{"formula": "Cl atom loss from gaseous AlCl₂(OH) to form AlCl(OH)", "xc": "r2SCAN-D4//ωB97X-D3(BJ)", "remark": "not checked against measurements", "bond dissociation energy (BDE) at 0 K [eV]": 4.93}
{"formula": "CoSi₂(111) (bare, Si-Co-Si termination)", "case": "F atom (bonded to C; one of 3 alike) of intact adsorbed CF3, coverage 0.91 × 10¹⁴ cm⁻²", "xc": "RPBE ΔSCF on r2SCAN+rVV10 geometries", "remark": "not checked against measurements; at best metastable, as a reacted form is lower", "F 1s XPS chemical shift referenced to F bonded to H in the free HF molecule after addition of the adsorbate-free surface's work function [eV]": -2.97}
{"formula": "reaction TiCp2* → Ti(cyclo[CCHCHCHCH])(Cp)* + H* on Al-terminated Al3Ti(110)", "xc": "RPBE//rev-vdW-DF2", "remark": "a bond is so stretched that an adsorbate may be little more than its pieces; the barrier may be too low, as DFT didn't follow the whole path", "transition-state energy relative to the adsorbed reactant [eV]": 0.92}
{"formula": "otherwise H-covered Si(001)-2×1", "case": "reaction Si2Cl6(g) → Si2Cl5* + Cl* (dissociative adsorption) at the two atoms of one dimer (bare Si and bare Si), 2.36 nm² cell", "xc": "rev-vdW-DF2//r2SCAN+rVV10", "remark": "not checked against measurements", "E_ads before reaction (negative = bound) [eV]": -0.53, "reaction energy relative to the separated reactants [eV]": -2.64}
{"formula": "HF-induced splitting of the Si–N bond in a water-solvated silicon nitride cluster (Si(NH₂)₃-NHSiF₃)", "case": "extra explicit waters: 3, etchant: 1 M, mechanism: associative, path: alternative to the lowest found", "xc": "ωB97M-V/SMD//B3LYP-D4", "remark": "this method missed its lab check; ωB97M-V's Si-N barriers are far below those from measured etch rates", "Gibbs energy of activation at 25 °C taken as the largest increase from the reactants or any preceding minimum [kJ/mol]": 89.9}
{"formula": "F2 adsorbed on a free monolayer of h-BN", "case": "coverage 0.74 per nm², intact", "xc": "r2SCAN+rVV10", "remark": "at best metastable, as a reacted form is lower in r2SCAN+rVV10", "shortest nonbonded distance from F of the adsorbed species to N of the substrate surface [Å]": 2.21, "largest Δr(F–F) upon adsorption [Å]": 0.114}
{"formula": "gaseous BH2(NMe2)⁺", "case": "doublet, cation of: (dimethylamino)borane", "xc": "ωB97X-D3(BJ)", "boron–hydrogen distance (centre to ligand) [Å]": 1.188, "r(B-N) [Å]": 1.484, "angle H-B-H [degrees]": 127, "θ_H-B-N [degrees]": 117}
{"formula": "subsurface interstitial O under the Al-terminated θ-CuAl2(001) surface", "case": "the most weakly bound atom of an adsorbed layer of 9.6 O atoms/nm² (7 per cell), with the others left on the surface, most stable site up to 2.15 Å deep", "xc": "rev-vdW-DF2", "remark": "the layer reconstructs the surface, and other reconstructions may be lower; a host atom moved far off its site", "O height above the topmost atoms of the clean surface [Å]": -0.89, "O–Al nearest-neighbour distance [Å]": 1.83, "d(O–O) to the nearest other atom of the adlayer [Å]": 2.68, "net Bader charge of O [e]": -1.73}
{"formula": "ZrF₄ (β polymorph), (100) surface", "case": "reaction Zr* + 4 F* + 4 NH3(g) → Zr vacancy + Zr(NH2)4(g) + 4 HF(g) at a top Zr atom (originally bonded to 6 F), cell area 1.54 nm²", "xc": "HSE06-D3(BJ)//r2SCAN+rVV10", "remark": "r2SCAN+rVV10 missed its lab check on which materials etch", "energy change of the overall reaction per etched atom [eV]": 8.07}
{"formula": "interstitial oxygen in low-density amorphous InGaZnO₄ (4.75 g/cm³)", "case": "site with a peroxide configuration at q = 0, one O bonded to two In (2.17, 2.25 Å), the other to Zn (2.09 Å) and In (2.16 Å)", "xc": "HISS", "remark": "a learned potential made the glass; not checked against measurements, and a related check on crystals missed; a single hole may be bound too weakly; one site in one model; includes a lasting rearrangement of the glass", "effective correlation energy U_eff [eV]": -1.28}
{"formula": "the 180° domain wall on (31-40) in wurtzite AlN", "case": "an IDB* with a kink every 3½ cells, whose step moves those kinks, at +2% biaxial strain across the polar axis", "xc": "HSE06 on r2SCAN+rVV10 geometries", "remark": "not checked against measurements; small changes of the gap are unreliable", "computed bandgap energy (of a single domain, on the supercell's k-mesh) [eV]": 5.20, "computed bandgap energy (with the walls, on the supercell's k-mesh) [eV]": 5.09, "valence band maximum relative to that of a single domain [eV]": 0.08, "conduction-band edge shift relative to a single domain [eV]": -0.03}
{"formula": "the reaction Al(C2H5)2(MeCp)* → Al(C2H5)2* + (MeCp)* on Al/Sc-terminated Al3Sc(111)", "xc": "rev-vdW-DF2", "r(Al···C) of the scissile bond in the transition structure [Å]": 2.60, "magnitude of the TS imaginary frequency with the slab atoms held fixed [cm^-1]": 85, "net Bader charge of the adsorbate at the transition state [e]": -0.56, "ZPE difference between transition state and initial state [eV]": 0.00}
{"formula": "gas-phase dissociative electron attachment e⁻ + CrO2HEt → CrO2H⁻ + C2H5", "xc": "ωB97M-V//ωB97X-D3(BJ)", "remark": "not checked against measurements; unsure, as CCSD(T) disagrees; the double hybrid and the other functionals disagree", "thermochemical threshold Eth(0 K) [eV]": -0.99}
{"formula": "otherwise clean Si₀.₇₅Ge₀.₂₅(001)-(2×1) coherently strained to Si (−1.0% strain)", "case": "reaction H* + H* → H2(g) (recombinative desorption) at the two atoms of one dimer (Si-H and Ge-H), surface supercell of 2.36 nm²", "xc": "RPBE//r2SCAN+rVV10", "remark": "r2SCAN+rVV10 missed its lab check on barriers; a higher saddle may lie on the way; one random arrangement of the alloy; other bonds change too; the surface rearranged as it relaxed", "forward reaction barrier, Ea,fwd [eV]": 1.81, "barrier for the back reaction of the adsorbed products [eV]": 0.67}
{"formula": "gas-phase dissociative electron attachment e⁻ + Zn(NEtMe) → Zn + NEtMe⁻", "xc": "PBE0-D3(BJ)//ωB97X-D3(BJ)", "remark": "not checked against measurements", "thermochemical threshold Eth(0 K) [eV]": -0.11}
{"formula": "BH(ads) → B(ads) + H(ads) on Mo(110) at 8.0 nm⁻² O precoverage", "case": "A = 1.12 nm²", "xc": "RPBE//rev-vdW-DF2", "remark": "not checked against measurements", "reaction energy with each species adsorbed separately [eV]": 0.22}